Calculated properties

Cd4Te3Se [Pmm2], neutral Se vacancy
functional: r²SCAN+rVV10
vacancy-induced change in total magnetic moment: 0.00 Bohr magnetons

NaLaPb2 [P4/mmm], (111) face
functional: DFT-r2SCAN
vacuum work function: 3.3 eV

ErCu4Ag [F-43m], (211) face
functional: r²SCAN+rVV10
specific surface energy: 1.9 J/m2

AgBiTe [C2/m]
functional: r²SCAN+rVV10
E_f: -0.1 eV atom⁻¹

SrNiTeO6 [P312], face: (0 0 1)
functional: r²SCAN+rVV10
surface energy of the most stable (001) termination: 1.29 J/m2

HfTaB3 [Cmcm]
functional: DFT-r2SCAN
ρ_calc: 12.51 g/cm3
ΔE vs. competing phases: 18 meV atom⁻¹
E_coh per atom: 7.55 eV atom⁻¹
DOS at E_F: 0.14 per eV per atom

Ba7Sr8VO16 [R-3m]
functional: r²SCAN0
remark: the magnetic order is undecided
magnetic moment: 0.0 μB/atom

HoInTe2 [R-3m]
functional: r²SCAN+rVV10
E_f: -1.1 eV atom⁻¹